Simulation summary

Q: What does DFT (r2SCAN) give for TiRuGe (2 3 1) (space group No. 46)?
A: The surface energy σ is 1.92 J/m2.

Q: What does DFT (r2SCAN) give for zinc-blende GaBi (space group F-43m)?
A: The magnetization M is 0.00 μ_B/atom.

Q: What does DFT (r2SCAN) give for NiSnS (space group No. 198) (remark: another defect is cheaper)?
A: The lowest energy change on exchanging the positions of two dissimilar atoms is 3.74 eV.

Q: What does r2SCAN+rVV10 give for HgIn4Te2Se (1 1 1) (space group No. 10)?
A: The surface energy σ is 0.40 J/m2.

Task: estimate the DFT (r2SCAN) result for a neutral missing nitrogen atom (v_N) in BeThN (space group No. 63) (N-rich).
Answer: defect formation energy 4.30 eV

Q: What does DFT (r2SCAN) give for AgSc16W15N48 (space group P1) (remark: the magnetic order is undecided)?
A: The magnetization M is 0.01 μ_B/atom.

Task: estimate the DFT (r2SCAN) result for sigma-phase Nb2Al.
Answer: magnetization M 0.00 μ_B/atom

Task: estimate the DFT (r2SCAN) result for Pb16Ti15MoO48 (space group No. 42).
Answer: magnetization M 0.00 μ_B/atom

Task: estimate the G₀W₀@r2SCAN result for BaLaAlO4 (space group No. 19).
Answer: calculated G0W0 band gap 7.04 eV

Q: What does DFT (r2SCAN) give for Ti4AlC3 (10-12) (space group No. 194)?
A: The surface energy σ is 2.35 J/m2.

Q: What does DFT (r2SCAN) give for Gd2Co7B3 (10-13) (space group No. 191)?
A: The surface energy σ is 2.22 J/m2.

Q: What does r2SCAN+rVV10 give for tetrafluorobenzoquinone (C6O2F4) (space group No. 14)?
A: The ΔH_f is -0.79 eV/atom.